Computed values

trigonal Zr3Al3Si2C4 (space group P-3m1)
functional: PET-OMat-S (machine-learned potential)
formation enthalpy: -0.26 eV atom⁻¹

hexagonal Ti3FeIrGa3 (space group P-6)
functional: vdW-DF2
remark: doubtful: it includes the strain energy of another functional's geometry
formation enthalpy: -0.34 eV atom⁻¹